Q: What does r²SCAN+rVV10 give for Tb2PrRb3S6 in C2/m?
A: The electron effective mass along b is 0.50 m0, the conduction-band effective mass at 2° from the a axis is 0.51 m0 and the m_e* at 2° from the ab-plane normal is 0.69 m0.

Task: estimate the DFT (r2SCAN) result for CrAsSe in Pca2_1.
Answer: electron effective mass along c 0.59 m0, conduction-band effective mass along a 0.82 m0 and electron effective mass along b 0.85 m0

Task: estimate the DFT (r2SCAN) result for NbY3O7 in P-1.
Answer: m_e* at 4° from c 1.0 m0 and conduction-band effective mass 8° off the ac-plane normal 2.5 m0

Task: estimate the DFT (r2SCAN) result for BaZn2Ti2O7 in Imm2.
Answer: conduction-band effective mass along a 1.4 m0, electron effective mass along b 17 m0 and electron effective mass along c 38 m0

Q: What does r²SCAN+U give for RbMoS2O8 in P-3?
A: The ab-plane effective electron mass is 6.0 m0.

Task: estimate the r²SCAN+rVV10 result for CuYSrTeS2 in Cmcm.
Answer: conduction-band effective mass along a 0.36 m0, electron effective mass along c 1.1 m0 and electron effective mass along b 2.2 m0

Q: What does DFT (r2SCAN) give for digallium trisulfide (Ga2S3) in Imm2?
A: The conduction-band effective mass along a is 0.21 m0, the electron effective mass along c is 0.29 m0 and the electron effective mass along b is 0.39 m0.

Q: What does DFT (r2SCAN) give for CmIrH6 in R-3m?
A: The ab-plane effective electron mass is 1.4 m0 and the electron effective mass along c is 2.6 m0.

Task: estimate the r²SCAN+rVV10 result for ZnAu2(CN)8·8H2O in P-1.
Answer: conduction-band effective mass at 9° to the b direction 1.4 m0 and m_e* (18° from a*) 4.2 m0

Q: What does DFT (r2SCAN) give for Li4CaB10O20H4 in Pnc2?
A: The electron effective mass along c is 0.77 m0, the conduction-band effective mass along a is 0.80 m0 and the electron effective mass along b is 0.93 m0.

Q: What does r²SCAN+U give for MnAg2F8 in P-3m1?
A: The ab-plane effective electron mass is 7.0 m0 and the electron effective mass along c is 0.40 m0.

Q: What does r²SCAN+U give for Bi2MnInO6 in P1?
A: The electron effective mass at 13° from [110] is 0.96 m0, the electron effective mass at 12° from [1−10] is 1.2 m0 and the m_e* at 6° from the ab-plane normal is 5.0 m0.

Task: estimate the r²SCAN+rVV10 result for PbSrSiS4 in P2_1/m.
Answer: conduction-band effective mass at 6° from the a axis 0.29 m0, electron effective mass along b 0.64 m0 and m_e* at 6° from the ab-plane normal 1.1 m0

Q: What does DFT (r2SCAN) give for NbLaSr2O6 in P2_1/c?
A: The electron effective mass along b is 0.85 m0, the conduction-band effective mass at 7° from the a axis is 1.1 m0 and the m_e* at 7° from the ab-plane normal is 1.5 m0.

Q: What does DFT (r2SCAN) give for TlZnGaO4 in R3m?
A: The ab-plane effective electron mass is 0.19 m0 and the electron effective mass along c is 0.20 m0.

Q: What does r²SCAN+U give for MnP2O7 in P-1?
A: The electron effective mass at 8° from [1−11] is 0.71 m0, the conduction-band effective mass at 25° from the a axis is 4.7 m0 and the electron effective mass at 15° from [111] is 21 m0.

Q: What does r²SCAN+rVV10 give for K2NpPuS4 in P2/m?
A: The electron effective mass along b is 3.5 m0 and the conduction-band effective mass along a is 20 m0.

Task: estimate the r²SCAN+rVV10 result for HfSrK2Te4 in P2/m.
Answer: electron effective mass along b 0.19 m0, electron effective mass along [101] 1.7 m0 and electron effective mass at 3° from [10−1] 26 m0

Q: What does r²SCAN+rVV10 give for InTlP2S7 in C2?
A: The electron effective mass at 23° from [10−1] is 0.83 m0, the electron effective mass along b is 1.5 m0 and the electron effective mass at 4° from [101] is 1.7 m0.

Q: What does DFT (r2SCAN) give for NpMnBa2S6 in C2/m?
A: The electron effective mass along b is 0.80 m0, the m_e* (8° from a*) is 0.83 m0 and the m_e* at 8° from c is 1.2 m0.

Q: What does DFT (r2SCAN) give for silver(I) selenate (Ag2SeO4) in Fddd?
A: The electron effective mass along c is 0.31 m0, the electron effective mass along b is 0.39 m0 and the conduction-band effective mass along a is 0.42 m0.

Q: What does r²SCAN+rVV10 give for Ba2BN2Br in R-3m?
A: The ab-plane effective electron mass is 0.41 m0 and the electron effective mass along c is 0.43 m0.

Task: estimate the r²SCAN+rVV10 result for C14H12MnN6O6 in P21/c.
Answer: electron effective mass along b 1.8 m0, electron effective mass at 13° from [101] 12 m0 and m_e* at 20° from c 32 m0

Q: What does DFT (r2SCAN) give for AgPuO(PO4) in C2/c?
A: The electron effective mass along c is 2.3 m0.